Calculated properties

InGa5P6 [R3], Si substituting for In, 1 in 4 by DFT-HSE06 (remark: doubtful) => substitution energy 1.45 eV